First-principles data

- Li9NS3 (Pm-3m): r²SCAN crystallographic density D_x 1.74 g/cc, E_compound − E_competing phases 6 meV atom⁻¹, E_coh 3.32 eV per atom